K2HgSnTe2Se2 (space group Fmm2, No. 42)
functional: r²SCAN+rVV10
mean energy of the filled selenium 4p states measured from the valence band edge: -1.73 eV